compound	space group	case	theory	remark	result
amorphous mixed oxide of indium, gallium and zinc in the atomic proportions 5:1:3	-	O atom (bonded to 3 In and 1 Zn; 2.99 Å from the defect) at an O vacancy (charge +2; the missing O was bonded to 2 In and 2 Zn; nearest metals In at 2.1 Å, Zn at 2.4 Å, In at 2.5 Å, Zn at 2.7 Å and Zn at 2.9 Å)	r2SCAN	not checked against measurements; a learned potential made the glass; includes a lasting rearrangement of the glass; without the cell's charged background, about 0.2 eV higher per unit of positive charge; with the core hole its sign may differ	O 1s XPS binding energy shift (initial-state approximation) referenced to the mean of all O sites in the defect-free film 0.21 eV; O 1s binding energy shift without final-state effects, relative to the same atom in the absence of the defect -0.10 eV
amorphous mixed oxide of indium, gallium and zinc in the atomic proportions 2:1:2	-	O atom (bonded to 2 In and 2 Zn at 1.96 to 2.15 Å), defect-free, melt-quenched sample 7	r2SCAN with semicore states	such values missed their lab check; a learned potential made the glass	NQCC C_Q for ¹⁷O -1.71 MHz
free-standing (110) slab of tetragonal (P42/nmc) ZrO2 with 6 cation layers	-	hkl in the 3.6 × 3.6 × 5.2 Å cell setting, 1 HCl/26 Å² adsorbed on each face	r2SCAN on r2SCAN+rVV10 geometries	not checked against measurements; the bare film is only metastable; it may have no barrier to the lower form; only metastable	adsorption energy per HCl relative to the bare film (negative if favorable) -1.675 eV
dissociation of adsorbed HCHO into adsorbed CH2 and O on CH3-precovered Ru(0001) (5.9 CH3 per nm²)	-	periodic surface cell of 1.02 square nanometres	rev-vdW-DF2	this method missed its lab check on clean surfaces' barriers	intrinsic activation energy of the surface step, from the adsorbed reactant 0.86 eV; reverse barrier height, E_b,rev, from products at infinite separation on the surface 1.78 eV; transition-state energy relative to that on the clean surface, both referenced to the gas phase 0.27 eV
ferroelectric orthorhombic hafnium(IV) oxide	-	Ti substituting for Hf adjacent to F substituting for O, charge 0, spin 1/2, on the O site with 3 Hf at a mean 2.10 Å, about C1 symmetry, nucleus: Ti with 6 O at 2.04 to 2.39 Å and 1 F at 2.15 Å, part of the defect and with the most spin	DD-PBE0 on HSE06 geometries	not checked against measurements; the electron may be partly the host's own	C_Q(⁴⁷Ti) 51.4 MHz
GaAl7N8	Cm, #8	Pd substituting for Ga, atomically ordered alloy	r2SCAN with HSE06 band edges	less sure for a partly filled d or f shell; the host's gap may be too narrow	(2+/+) thermodynamic transition level above the valence band edge 0.49 eV; (2+/+) thermodynamic transition level below the conduction band edge 4.74 eV; (+/0) thermodynamic transition level above the valence band edge 1.34 eV; (+/0) thermodynamic transition level below the conduction band edge 3.88 eV; (0/-) thermodynamic transition level above the valence band edge 2.76 eV; (0/-) thermodynamic transition level below the conduction band edge 2.47 eV
a shorted capacitor of polar (Pca21) HfO2 (111) between Ru(0001) electrodes	-	6 cation planes thick, hcp Ru strained to fit the film, abrupt single-domain model, polarization counted from cubic fluorite, with 1/2 O removed and 1/2 F added for each outermost cation at its top interface, polarized toward the top interface, at the interface that the polarization points toward	r2SCAN+rVV10	not checked against measurements	area-normalised count of contacts from film oxygen to electrode ruthenium 4.5 per nm²; d_min(O_film–Ru_electrode) 2.03 Å; average O(film)–Ru(electrode) contact distance 2.08 Å; area-normalised count of contacts from film hafnium to electrode ruthenium 31.2 per nm²; d_min(Hf_film–Ru_electrode) 2.83 Å; average Hf(film)–Ru(electrode) contact distance 3.25 Å
gas-phase reaction between MoF6 and GeH3 yielding MoF5 and GeH3F by abstraction	-	-	ωB97X-D3(BJ)	-	first reactant's reacting Mo–F bond length 1.82 Å; Mo-F Mayer BO (reacting bond, reactant 1) 0.97; Hirshfeld partial charge on the Mo atom of the first reactant 1.15 e
amorphous In-Zn-O with In:Zn = 1:5	-	O atom (bonded to 4 Zn; 2.50 Å from the defect) at an O vacancy with one H 4.0 Å away (charge -1; as H on metal; the missing O was bonded to 4 Zn; the metals nearest to the vacant site are In at 1.9 Å, Zn at 2.0 Å, Zn at 2.0 Å, Zn at 2.0 Å and In at 3.2 Å)	r2SCAN	not checked against measurements; a learned potential made the glass; it may ionize in a larger cell; metals trap two of the electrons, and in HSE06 such forms are almost never as stable as charge +1; without the cell's charged background, about 0.2 eV higher per unit of positive charge; with the core hole its sign may differ	O 1s XPS binding energy shift (initial-state approximation) referenced to the mean of all O sites in the defect-free film -0.12 eV; O 1s binding energy shift without final-state effects, relative to the same atom in the absence of the defect 0.07 eV
cubic Y2O3	Ia-3	Fe on Y's site, on the Y site with 6 O neighbours at a mean 2.28 Å, net spin 4 μB at charge -1 and 3 μB at charge -2, in a metastable form at charge -1	r2SCAN	the host also self-traps holes; such energies were too low in their lab check	vertical photoluminescence energy for hole capture at charge -2 3.03 eV
Al3Zr (zirconium trialuminide)	I4/mmm, #139	unsupported (001) film with a thickness of 3.66 nm, made, D0_23 structure, 25-layer slab, both surfaces Al-terminated, cut plane 2.14 Å above the next mixed Al/Zr layer	r2SCAN	-	N(E_F) 0.338 states/(eV atom)
RhCl3 adsorbed on Si-terminated MnP-type RhSi(011) (axes b < a < c) precovered with 7.6 CH3 per nm²	-	periodic surface cell of 1.58 square nanometres	rev-vdW-DF2	this method missed its lab check on clean surfaces; the layer rearranges into a higher form than its reference, and a lower one may exist; an adsorbed state may be short-lived; it may split as it lands; the search may have missed a lower arrangement of the layer	shift in adsorption energy vs. the clean surface (positive if weaker) 2.24 eV
loss of one Cl atom from adsorbed Al(CH3)2ClF to the Al/Ru-terminated RuAl(110) surface, leaving Al(CH3)2F* and Cl*	-	-	rev-vdW-DF2	this method puts whole depositions too far uphill; an adsorbate has partly split	surface reaction energy ΔE, each adsorbate in its own cell -0.43 eV
the aqueous equilibrium [Cr(C6H5O2)(H2O)4]²⁺ ⇌ [Cr(C6H4O2)(H2O)4]⁺ + H⁺	-	ligand, in any protonation state: catecholate	PBE0-D3(BJ)/SMD//B3LYP-D4 with 12 explicit outer waters	the same calculation in ωB97M-V/SMD missed its lab check; the method's mean absolute error on like measurements is 2.2 log units	dissociation constant (pKa, 25 °C) -0.5
rutile germanium(IV) oxide	-	Cr substituting for Ge, most stable configuration of each charge state	r2SCAN	the supercell may bias an open shell's anisotropy; not checked against measurements	rate of change of formation energy with (001) in-plane biaxial tensile strain at charge 0 13 meV/%; strain coefficient of the formation energy for uniaxial stress along [100], tension positive, charge state q = 0 3 meV/%
Co atom inserted into amorphous MgAl2O4	-	energetically preferred site of each cell, arithmetic mean over cells	r2SCAN+rVV10 on r2SCAN geometries	not checked against measurements; a learned potential made the glass; inside a band	(3+/2+) thermodynamic transition level above the valence band edge -0.12 eV
normal spinel magnesium aluminium oxide	-	Ru interstitial, atoms exchanged with reservoirs of the pure elements	rev-vdW-DF2 with HSE06 band edges	a lower state may be missing; not checked against measurements	formation energy for E_F in the middle of the band gap 7.51 eV; most stable charge state with the Fermi level at midgap 2 e
zero-bias MIM junction of FE ZrO2(001) (Pca2_1) with Re(0001) on both sides	-	single-domain film of 8 cation planes, atomically sharp contacts to hcp rhenium strained to match it, polarization with respect to the cubic fluorite phase	self-consistent HSE06 on r2SCAN+rVV10 geometries	not checked against measurements; the electrode is strained by up to 6.0%; a hybrid is unreliable in the metal	out-of-plane electric field E_film (negative if opposed to the polarization P) 5.7 MV/cm
Ge on W's site in amorphous W64B20N16	-	mean over sites	PBEsol on r2SCAN geometries	not checked against measurements; a learned potential made the glass; only 2 sites gave a value; sites were chosen for an easy hop of the host's atom	defect-pair binding energy with a neighbouring V_W (positive: attractive, negative: repulsive) 0.28 eV; migration energy for exchange with a neighbouring W vacancy 0.22 eV; difference in vacancy-mediated diffusion activation energy from W self-diffusion, taken as barrier difference less vacancy binding energy -0.79 eV
amorphous mixed oxide of indium, gallium and zinc in the atomic proportions 1:2:1	-	defect-free, melt-quenched sample 6	HSE06 ΔSCF on r2SCAN geometries	such values missed their lab check; a learned potential made the glass	Δ[E_B(O 1s) − E_B(In 3d)] (mean binding energies, relative to crystalline In2O3) 0.15 eV; shift of the average ΔBE (O 1s − Ga 2p) from its value in crystalline β-Ga2O3 -0.29 eV; Δ[E_B(O 1s) − E_B(Zn 2p)] (mean binding energies, relative to crystalline ZnO) -0.30 eV
H-terminated Si(100)-(2×1) (one H per dimer atom)	-	band of the antisymmetric N-C stretch of CH2 bonded to C and N (mixed with the rock of CH3 bonded to C; rock of CH2 bonded to C and N; 6 modes per cell) at the reacting site after the step Si-H* + Hf(NEt2)4 → Si-Hf(NEt2)3* + HNEt2, slab model with a cell area of 1.2 nm²	PBEsol	not checked against measurements; the product may have lower forms; rough, from few k-points	IR intensity per cell summed over both in-plane directions 200 km/mol
gas-phase dissociative ionization e⁻ + NbF5(NMe3) → NbF4(NMe3)⁺ + F + 2 e⁻	-	-	B2GP-PLYP-D3(BJ)//ωB97X-D3(BJ)	not checked against measurements	thermochemical onset at 0 K 12.18 eV
SiH3(NMe2) adsorbed on bare TaC(100)	-	adsorbed without dissociation, 0.78/nm²	rev-vdW-DF2	the same calculation in r2SCAN+rVV10 missed its lab check	E_ads (negative for stable adsorption) -1.92 eV
Si(110):Cl	-	neutral N atom on Si's site, 1.25 nm² simulation cell	HSE06-D3(BJ)//r2SCAN+rVV10	r2SCAN+rVV10 missed its lab check; includes a rearrangement of the surface; includes the strain of a crowded layer	ΔE_seg(L6→L3), negative for favourable segregation -0.09 eV; segregation energy from the sixth to the fourth atomic layer, negative if favourable 0.00 eV